Calculated properties

We ran r2SCAN on TaNbSb (P4/nmm) and found that its density is 10.94 g/cc, its signed distance to the hull of all other phases (positive above) is 105 meV atom⁻¹, its atomization energy per atom is 5.82 eV atom⁻¹ and its density of states at the Fermi level is 0.56 per eV per atom.

When K4Cu2Te2S (C2/c) is calculated with r2SCAN, the volume is 34.9 Å^3/atom.